Calculated properties

Compound	Space group	System	Functional	Remark	Spin polarisation near the Fermi level [%]
3C-RuBaO3	-	-	PBE	-	0.81
CaCoOS	Cmcm	-	PBE	doubtful	-50.83
trigonal V2Hf3	#156	-	PBEsol	-	24.67
monoclinic Au3Pd2Pt2Rh	#10	(001) plane strained biaxially by -3%	TPSS	-	-1.85